Computed values

| Compound | Space group | System | Theory | Remark | Result | measured |
|---|---|---|---|---|---|---|
| Au2SrSnCl6 | R-3 | - | r2SCAN+D3(BJ) | - | mean electronic relative permittivity 3.902; long-wavelength refractive index (mean over directions) 1.976 | - |
| Zn₃PbS₄ | I4̄2m, No. 121 | - | DFT-r2SCAN | - | mean electronic relative permittivity 6.126; long-wavelength refractive index (mean over directions) 2.475 | - |
| Ba₃SeTe₂ | Immm, No. 71 | - | DFT-PBEsol | - | mean electronic relative permittivity 6.044; long-wavelength refractive index (mean over directions) 2.458 | - |
| Zn₃CdTe₂Se₂ | Pmm2, No. 25 | - | DFT-PBEsol | doubtful | mean electronic relative permittivity 8.589; long-wavelength refractive index (mean over directions) 2.931 | - |
| CdMgSSe | Pm | - | DFT-PBEsol | - | mean electronic relative permittivity 5.487; long-wavelength refractive index (mean over directions) 2.342 | - |
| GaAlAg₂S₃Te | P1, No. 1 | - | EV93 | - | mean electronic relative permittivity 6.379; long-wavelength refractive index (mean over directions) 2.526 | - |
| Y6MoO12 | R-3 | +1.5% uniaxial strain along [11-20] | r2SCAN+D3(BJ) | - | mean electronic relative permittivity 4.455; long-wavelength refractive index (mean over directions) 2.111 | - |
| Bi₂O₂S | Pnnm, No. 58 | at 8 GPa | DFT-PBEsol | doubtful | mean electronic relative permittivity 11.32; long-wavelength refractive index (mean over directions) 3.365 | - |
| Cd₆S₅Se | P31m, No. 157 | - | DFT-PBEsol | doubtful | mean electronic relative permittivity 6.497; mean lattice thermal conductivity at 300 K 9.274 W/(m K); lattice thermal conductivity across the c axis at 300 K 8.876 W/(m K); lattice thermal conductivity along the c axis at 300 K 10.07 W/(m K); mean lattice thermal conductivity at 300 K with a single isotope of each element 9.523 W/(m K); long-wavelength refractive index (mean over directions) 2.549 | - |
| Y4Si3GeO14 | Pm | - | DFT-PBEsol | - | mean electronic relative permittivity 3.420; long-wavelength refractive index (mean over directions) 1.849 | - |
| Zn₂SSe | C2, No. 5 | - | DFT-PBEsol | - | mean electronic relative permittivity 6.737; long-wavelength refractive index (mean over directions) 2.596 | - |
| CdSe | R3m, No. 160 | on the lattice of CdS | DFT-PBEsol | doubtful | mean electronic relative permittivity 7.569; long-wavelength refractive index (mean over directions) 2.751 | unstrained CdSe (P63mc): refractive index 2.4 (at 4300 nm); unstrained CdSe (wurtzite, P63mc): electronic permittivity 6.1 (directional average) |